DFT results

| formula | symmetry | theory | reflectivity (450 nm) [%] | reflectivity (550 nm) [%] | reflectivity (633 nm) [%] | reflectivity (650 nm) [%] |
|---|---|---|---|---|---|---|
| Zr2Co | Pnma | DFT (r2SCAN) | 57 | 53 | 52 | 52 |
| Sn3As2P | I4/mmm | DFT (r2SCAN) | 73 | 75 | 70 | 68 |